Computed values

Crystal & System & Theory & Remark & Direct nonradiative multiphonon hole capture cross section at room temperature, initial charge state -1 [cm²] & Direct nonradiative multiphonon hole capture cross section at T = 450 K, initial charge state -1 [cm²] & Nonradiative hole capture coefficient at room temperature, direct multiphonon emission, for a centre initially in charge state -1 [cm³/s] & Thermal activation energy of σp near 300 K, hole capture by the defect in charge state -1 [eV] \\
\hline
baddeleyite-type HfO2 & Mg incorporated on the Hf sublattice (Mg_Hf), net spin 0 μB at charge 0 and 1 μB at charge -1 & HSE06 + one-dimensional multiphonon theory & one charge is never the lowest (negative U); the carrier changes its orbital on the way; one vibration describes it poorly; the host also self-traps holes; other routes probably dominate; such values missed their lab check badly, and real capture can be far faster & 1.6e-21 & 7.3e-19 & 1e-14 & 0.47 \\